Simulation summary

Calculations on an O atom (bonded to 1 In, 1 Ga and 1 Zn; 3.04 Å from the defect) at an O vacancy holding one H (charge -1; as H on metal; the missing O was bonded to 1 Ga and 2 Zn; nearest metals Zn at 1.2 Å, Zn at 1.8 Å, Ga at 1.9 Å, Zn at 3.3 Å and Ga at 3.8 Å) in InGaZnO4 (amorphous, low density, 5.53 g/cm³) with HSE06 on r²SCAN geometries (remark: such values missed their lab check; a learned potential made the glass; it may ionize in a larger cell; metals trap two of the electrons, and in HSE06 such forms are almost never as stable as charge +1) yield a ¹⁷O QCC (C_Q) of 4.90 MHz.

Calculations on Se on O's site in bixbyite In2O3 (Ia-3) (net spin 0 μB at charge +6 and 1 μB at charge +5) with HISS (remark: it has rearranged away from the named sites; one charge is never the lowest (negative U); an unsure charge correction; such values missed their lab check) yield a relaxation energy in charge state +6, from the equilibrium geometry of charge state +5 of 2.95 eV.

Calculations on a substitutional iridium impurity at the arsenic site in alpha-As2Se3 (4e site, 3-fold Se coordination, ⟨d⟩ = 2.43 Å) with HSE06 (remark: a lower state may be missing; a charge may not be stable; a further charge may be stable) yield a maximum stable charge state of 2 e and a lowest thermodynamically stable charge state of -3 e.

Calculations on an O atom (in CHO2; bonded to C, and to 2 La of the surface; accepting an H bond from O) of the adsorbed product of the step OH* + HCOOH → O2CH* + H2O on hydroxyl-terminated hexagonal La2O3(0001) with a surface OH density of 10.0 nm⁻² (at a coverage of 0.83/nm²) with r²SCAN ΔSCF on r²SCAN+rVV10 geometries (remark: not checked against measurements; one of several forms of this termination; the surface is metastable, as it has a lower form; the product may have lower forms; a little less sure, as it converged slowly) yield an O 1s binding energy minus that of O bonded to C in gaseous HCOOH of -2.98 eV and an electronic relaxation part of the oxygen 1s XPS shift, referenced to O attached to C in HCOOH vapour of -2.06 eV.

With PBEsol on rescaled r²SCAN geometries, we obtain for a fluorine interstitial in trigonal Nb2N (P-31m, no. 162) (minimum-energy configuration, F uptake from F2 gas) (remark: not checked against measurements) a dissolution energy neglecting zero-point vibrations of -0.40 eV and a heat of solution with the ZPE correction calculated in r2SCAN of -0.34 eV.

Calculations on the band of the rock of CH3 bonded to N (mixed with the rock of CH3 bonded to C; rock of CH2 bonded to C and N; the higher in wavenumber of 2 such; one mode per cell) at the reacting site after the step (O)2Hf(NEtMe)2* + H2O → (O)2Hf(NEtMe)(OH)* + HNEtMe (earlier: Hf(NEtMe)4 binds at O-H and loses NEtMe as HNEtMe, then the grafted group loses NEtMe as HNEtMe to another O-H) on amorphous SiO2 with 4.1 OH/nm² (cell area 1.5 nm²) with rev-vdW-DF2 (remark: not checked against measurements; one small patch, and a learned potential made the glass; the product may have lower forms) yield an integrated IR absorption intensity per cell, polarised along the surface normal of 0.2 km/mol.

Calculations on CH3C(C)CH(ads) → CH3CC(ads) + CH(ads) on mixed-terminated (Al/Ru) RuAl(110) with r²SCAN+rVV10//rev-vdW-DF2 (remark: not checked against measurements; the slab's lower magnetic state isn't used) yield a reaction energy for separately adsorbed reactants and products of -0.44 eV.

With r²SCAN+rVV10//rev-vdW-DF2, we obtain for the elementary step Al(CH3)ClI* → Al(CH3)I* + Cl* on D0₂₃-type ZrAl3(110) with Al termination (remark: this method puts whole depositions too far uphill) a reaction energy for separately adsorbed reactants and products of -0.02 eV.

Calculations on interstitial H near the interface of amorphous HfO2 on monolayer WS2 (0.4 Å into the monolayer WS2 from interface 1, bonded to 1 O at charge +1, bonded to 1 Hf at charge -1) with TASK (remark: one site in one model; one charge is only metastable; its depth differs with its charge; the same calculation in HSE06 missed its lab check) yield a CTL (+1/-1) referenced to the VBM of single-layer WS2 of 2.24 eV.

Calculations on the reaction SiH4* → SiH3* + H* on Ni-terminated δ-Ni2Si(100) (axes b < a < c) precovered with 2.9 PF3 per nm² (1.05 nm² cell) with rev-vdW-DF2 (remark: this method missed its lab check on clean surfaces' barriers) yield a forward activation barrier from the adsorbed reactant of 0.02 eV, an E_a,app (from the gas-phase reactant) of -1.63 eV and a transition-state destabilisation relative to the clean surface, both energies referenced to the gas (positive = less stable) of -0.03 eV.

Calculations on the reaction H(g) → H(surface) on initially bare Ag(111), after adsorbing 13.9 H per nm² (0.86 nm² cell) with rev-vdW-DF2//r²SCAN+rVV10 (remark: r2SCAN+rVV10 missed its lab check) yield an integral reaction energy at this coverage, averaged from zero coverage of -2.17 eV.

Calculations on Rh in place of one Si atom 2.3 Å below the Mo/Si-terminated tetragonal MoSi2(110) surface with BEEF-vdW on rescaled rev-vdW-DF2 geometries (remark: the same calculation in rev-vdW-DF2 missed its lab check on pure metals) yield a substitutional energy of Rh at the Si site (μ_Rh and μ_Si from the pure solids) of 2.06 eV and a segregation energy relative to the equivalent site 4.5 Å below the surface (negative if this site is favored) of -0.46 eV.

With r2SCAN, we obtain for a substitutional gallium impurity at the zirconium site neighboring a substitutional strontium impurity at the zirconium site in monoclinic ZrO2 (in the q = -3 charge state) (remark: such values missed their lab check) an initial-state ΔBE(O 1s) vs. defect-free crystal (single atom at r = 1.0 Å from defect center) of -1.22 eV, an initial-state ΔBE(O 1s) vs. defect-free crystal (single atom at r = 2.2 Å from defect center) of -0.54 eV, an initial-state ΔBE(O 1s) vs. defect-free crystal (single atom at r = 2.3 Å from defect center) of -0.49 eV, an initial-state ΔBE(O 1s) vs. defect-free crystal (single atom at r = 2.6 Å from defect center) of -0.81 eV, an oxygen 1s initial-state core-level shift (CLS) in binding energy with respect to the pristine crystal, for the one atom with the lower value among 2 inequivalent types 3.2 Å from the center of the defect of -0.72 eV and an initial-state ΔE_B(O 1s) w.r.t. perfect crystal (one atom at r = 3.2 Å from defect center, higher-valued of 2 site types at this r) of -0.66 eV.

Calculations on the band of the bend of CH bonded to two C (the 6th highest in wavenumber of 9 such; one mode per cell) at the reacting site after the step Si-H* + SiPh(OMe)3 → Si-SiPh(OMe)2* + MeOH on Si(100)-(2×1) with the dangling bond of each dimer atom saturated by H (cell area 1.2 nm²) with rev-vdW-DF2 (remark: the product may have lower forms) yield a ν̃_harm of 905 cm^-1.

With DD-PBE0 on HSE06 geometries, we obtain for beryllium at a substitutional site neighboring silicon at a substitutional site in diamond (C) (charge -1, spin 1/2, about C3v symmetry, nucleus: C with 3 C at 1.52 Å and 1 Si at 1.75 Å, 1.75 Å from the atom with the most spin, mean of 3 alike) a ¹³C Fermi contact term a of 9.39 MHz, an anisotropic ¹³C HFC A_aniso (A∥ = A_iso + 2A_aniso) of 2.23 MHz and a spin-up minus spin-down electron count in the atom's Voronoi cell of 0.018 electrons.

With PBEsol on HSE06 geometries, we obtain for a molybdenum interstitial in 4H-SiC (4H polytype, charge +3, spin 3/2, about C3v symmetry, nucleus: C with 4 Si at 1.88 to 2.06 Å and 1 Mo at 2.11 Å, 2.11 Å from the atom with the most spin, mean of 3 alike) (remark: the ground state is unsure) a ¹³C Fermi contact term a of 0.81 MHz, an anisotropic ¹³C HFC A_aniso (A∥ = A_iso + 2A_aniso) of -3.03 MHz and a spin-up minus spin-down electron count in the atom's Voronoi cell of 0.222 electrons.

With r²SCAN on HSE06 geometries, we obtain for a substitutional zinc impurity at the gallium site neighboring a hydrogen interstitial in beta-Ga2O3 (C2/m, no. 12) (charge +1, spin 1/2, on the Ga site with 4 O at a mean 1.84 Å, about C1 symmetry, nucleus: Ga with 4 O at 1.81 to 1.91 Å, 1.91 Å from the atom with the most spin) a ⁶⁹Ga quadrupole coupling constant of 28.8 MHz and a spin-up minus spin-down electron count in the atom's Voronoi cell of -0.006 electrons.

Calculations on a B atom (bonded to 4 H, and to Si of the surface) of intact adsorbed BH3 on Si0.5Ge0.5(100)-(2×1):H with one H per dimer atom (at a coverage of 0.82/nm²) with r²SCAN on r²SCAN+rVV10 geometries (remark: one random arrangement of the alloy) yield a ground-state q_Bader(B) of 1.70 e, a final-state Bader charge of B, including the core-hole charge of -0.16 e and a gain in QTAIM electron population of the adsorbate due to the core hole (exaggerates the charge transfer) of 0.29.

With r²SCAN+rVV10 on rev-vdW-DF2 geometries, we obtain for an ordered monolayer of the thiol C18H38S (R-SH → RS* + ½ H2, R = octadecyl) on bare Ni(111) (3.85 molecules per nm², 1 per cell) (remark: not checked against measurements; uncertain by about 0.2 μB) a change in spin moment of the ferromagnetic slab upon adsorption of -0.4 μB per molecule.

Calculations on a Ga atom (bonded to 4 O; 2.98 Å from the defect) at interstitial H (charge -1; as H on metal; nearest metals Zn at 1.6 Å, Ga at 1.7 Å, Ga at 3.0 Å, Ga at 3.1 Å and Ga at 3.6 Å) in amorphous gallium zinc oxide with an atomic Ga:Zn ratio of 5:1 with HSE06 on r²SCAN geometries (remark: such values missed their lab check; a learned potential made the glass; usually not the lowest form at this charge; the sign means little, as η is near 1) yield a ⁷¹Ga QCC (C_Q) of -19.8 MHz.

Calculations on the adsorbed product of the step AlMe2* → AlMe* + Me* (earlier: AlMe3 monomer dissociates at its bond to Me) on bare (111)-oriented platinum surface (at a coverage of 0.94/nm²) with r²SCAN on r²SCAN+rVV10 geometries (remark: one Me had left the Al atom beforehand, which the equation doesn't show; the program warned about the relaxation's electronic state; the product may have lower forms) yield a work function of the adsorbate-covered surface of 5.13 eV.

With r²SCAN+rVV10, we obtain for a short-circuited TaC(110)/Hf0.5Zr0.5O2(001)/TaC(110) capacitor with a ferroelectric Pca2_1 film (N = 8 cation planes, ordered alloy, strained rock-salt TaC fitted to the film, atomically sharp single-domain model, polarization referenced to cubic fluorite, plane index rising from the interface P points away from) (remark: not checked against measurements) a layer-averaged cation Bader charge (cation layer 7) of 2.65 e and a layer-averaged cation Bader charge (cation layer 8) of 2.39 e.

With HSE06-D3(BJ) on r²SCAN+rVV10 geometries, we obtain for an antiparallel bilayer of GaSe-type InS on SnSe2 midway between AbC AccA and AbC BaaB stacking (sites lettered from the bottom, anions in capitals, strained to a common lattice) (remark: not checked against measurements) a potential step (top vacuum minus bottom vacuum) of -2.7 mV.

Calculations on a vacancy of Ge next to interstitial H in diamond-cubic Ge (Fd-3m) (at the measured lattice, charge -2, spin 1/2, about Cs symmetry, nucleus: Ge with 4 Ge at 2.45 to 2.46 Å, 4.27 Å from the atom with the most spin, mean of 2 alike) with PBEsol on HSE06 geometries (remark: probably depends on the cell's size; sensitive to the k-mesh) yield a spin-up minus spin-down electron count in the atom's Voronoi cell of 0.018 electrons.